First-principles data

- LiTlSrBr4 (space group P21/m): r2SCAN + SOC magnitude of the valence-band spin splitting 0.00 meV, valence-band spin-splitting coefficient α 0.00 eV Å, spin-orbit-induced spin splitting in the conduction band 0.00 meV, coefficient α of the linear-in-k spin splitting in the conduction band 0.00 eV Å
- K2TlLaF8 (space group P2/m): r2SCAN + SOC magnitude of the valence-band spin splitting 0.00 meV, valence-band spin-splitting coefficient α 0.00 eV Å, spin-orbit-induced spin splitting in the conduction band 0.00 meV, coefficient α of the linear-in-k spin splitting in the conduction band 0.00 eV Å
- HfF4 (space group I41/amd): r2SCAN + SOC magnitude of the valence-band spin splitting 0.00 meV, valence-band spin-splitting coefficient α 0.00 eV Å, spin-orbit-induced spin splitting in the conduction band 0.00 meV, coefficient α of the linear-in-k spin splitting in the conduction band 0.00 eV Å
- Ac(CN2)F (space group Cmcm): r2SCAN + SOC magnitude of the valence-band spin splitting 0.00 meV, valence-band spin-splitting coefficient α 0.00 eV Å, spin-orbit-induced spin splitting in the conduction band 0.00 meV, coefficient α of the linear-in-k spin splitting in the conduction band 0.00 eV Å
- LiSr2InBr6 (space group R3): r2SCAN + SOC magnitude of the valence-band spin splitting 17 meV, spin-orbit-induced spin splitting in the conduction band 0.00 meV, coefficient α of the linear-in-k spin splitting in the conduction band 0.06 eV Å
- Ca3Al2N4 (space group Pnna): r2SCAN + SOC magnitude of the valence-band spin splitting 0.00 meV, valence-band spin-splitting coefficient α 0.00 eV Å, spin-orbit-induced spin splitting in the conduction band 0.00 meV, coefficient α of the linear-in-k spin splitting in the conduction band 0.00 eV Å
- Rb2LiRhH6 (space group P-3m1): r2SCAN + SOC magnitude of the valence-band spin splitting 0.00 meV, valence-band spin-splitting coefficient α 0.00 eV Å, spin-orbit-induced spin splitting in the conduction band 0.00 meV, coefficient α of the linear-in-k spin splitting in the conduction band 0.00 eV Å
- C13H18O2S5 (space group C2/c): r2SCAN + SOC magnitude of the valence-band spin splitting 0.00 meV, valence-band spin-splitting coefficient α 0.00 eV Å, spin-orbit-induced spin splitting in the conduction band 0.00 meV, coefficient α of the linear-in-k spin splitting in the conduction band 0.00 eV Å
- Li7VN4 (space group P42/nmc): r2SCAN + SOC magnitude of the valence-band spin splitting 0.00 meV, valence-band spin-splitting coefficient α 0.00 eV Å, spin-orbit-induced spin splitting in the conduction band 0.00 meV, coefficient α of the linear-in-k spin splitting in the conduction band 0.00 eV Å
- Pb2ThCl8 (space group Cm): r2SCAN + SOC magnitude of the valence-band spin splitting 3 meV, spin-orbit-induced spin splitting in the conduction band 61 meV
- Sr3MgGeN4 (space group Pnna): r2SCAN + SOC magnitude of the valence-band spin splitting 0.00 meV, valence-band spin-splitting coefficient α 0.00 eV Å, spin-orbit-induced spin splitting in the conduction band 0.00 meV, coefficient α of the linear-in-k spin splitting in the conduction band 0.00 eV Å
- BaLaS2F (space group P4/nmm): r2SCAN + SOC magnitude of the valence-band spin splitting 0.00 meV, valence-band spin-splitting coefficient α 0.00 eV Å, spin-orbit-induced spin splitting in the conduction band 0.00 meV, coefficient α of the linear-in-k spin splitting in the conduction band 0.00 eV Å